Calculated properties

compound; symmetry; method; smallest vertical energy difference, up to 5 eV, between the electron band and the next band near the conduction band edge in HSE06 [eV]
CdIn3GeN5; #4; HSE06 hybrid DFT; 1.67